First-principles data

a single Mo adatom on Cu(111) with Pt in a quarter of its top layer by transition-state theory on r2SCAN+rVV10 (remark: not checked against measurements; the added element's arrangement is assumed; only a scale, as the barrier is under 3 kT) -> hop frequency per pathway in the easiest direction at 400 °C 8.6e+10 s⁻¹
Cu on Ru(0001)-supported pseudomorphic bilayer Ir (one adatom) by transition-state theory on r2SCAN+rVV10 (remark: not checked against measurements; the program warned about an electronic state; the added element's arrangement is assumed; only a scale, as the barrier is under 3 kT) -> hop frequency per pathway in the easiest direction at 400 °C 1.4e+11 s⁻¹